DFT results

Task: estimate the rev-vdW-DF2//r2SCAN+rVV10 result for SiMe2(NMe2)2 adsorbed on bare monoclinic HfO2(-111) (coverage 0.76 per nm², reacted: split into SiC4H12N (on Hf and O) and C2H6N (on Hf), 1 Si-N bond opened) (remark: not checked against measurements; other products may be lower).
Answer: reactive adsorption energy from the gas (negative if exothermic) -2.27 eV

Task: estimate the rev-vdW-DF2 result for PhSH adsorbed on bare θ-TaN(0001), ending in Ta (coverage 1.12 per nm², reacted: split into C6H5S (on Ta) and H (on Ta), 1 S-H bond opened) (remark: the same calculation in r2SCAN+rVV10 missed its lab check; the surface is metastable, as it has a lower form; other products may be lower).
Answer: reactive adsorption energy from the gas (negative if exothermic) -7.05 eV

Q: What does rev-vdW-DF2//r2SCAN+rVV10 give for NiCp2 adsorbed on Si(100)-(2×1), with one OH and one H on each dimer, and every OH on the same side of the row (coverage 0.85 per nm², reacted: 2 of its C on 1 Si, inserted into a surface bond, and in the adsorbate 2 Ni-C bonds opened, and in the surface 1 Si-Si bond opened) (remark: not checked against measurements; other products may be lower)?
A: The reactive adsorption energy from the gas (negative if exothermic) is -1.14 eV.

Task: estimate the rev-vdW-DF2//r2SCAN+rVV10 result for CF2 adsorbed on a bare Cu2O(111) slab (coverage 0.81 per nm², reacted: split into CF (on Cu and O) and F (on Cu), 1 C-F bond opened) (remark: not checked against measurements; other products may be lower).
Answer: reactive adsorption energy from the gas (negative if exothermic) -2.79 eV

Task: estimate the r2SCAN+rVV10 result for GaEt3 adsorbed on bare CoSi2(111), ending in a Si-Co-Si trilayer (coverage 0.91 per nm², reacted: split into GaC4H10 (on Co and Si) and C2H5 (on Si), 1 Ga-C bond opened) (remark: not checked against measurements; other products may be lower).
Answer: reactive adsorption energy from the gas (negative if exothermic) -2.60 eV

Q: What does r2SCAN+rVV10 give for acetic acid adsorbed on amorphous SiO2 with 2.1 OSiMe3 and 2.1 OH per nm² (coverage 0.69 per nm², reacted: C3H7O2 (with CH3 from the surface, on Si)) (remark: not checked against measurements; one small patch, and a learned potential made the glass; the surface is metastable, as it has a lower form; other products may be lower)?
A: The reactive adsorption energy from the gas (negative if exothermic) is -1.24 eV.

Q: What does rev-vdW-DF2//r2SCAN+rVV10 give for XeF2 on amorphous Al2O3 with 7.2 OH/nm² (coverage 0.90 per nm², reacted: split into Xe (unbound) and 2 × F (on Al), 2 Xe-F bonds opened) (remark: not checked against measurements; one small patch, and a learned potential made the glass; the surface is metastable, as it has a lower form; other products may be lower)?
A: The reactive adsorption energy from the gas (negative if exothermic) is -1.65 eV.

Task: estimate the rev-vdW-DF2//r2SCAN+rVV10 result for SiH3(NMe2) adsorbed on bare Si0.5Ge0.5(100), with buckled dimers (p(2×2)) (coverage 0.82 per nm², reacted: split into SiH3 (on Ge) and C2H6N (on Si), 1 Si-N bond opened) (remark: the same calculation in r2SCAN+rVV10 missed its lab check; one random arrangement of the alloy; other products may be lower).
Answer: reactive adsorption energy from the gas (negative if exothermic) -1.77 eV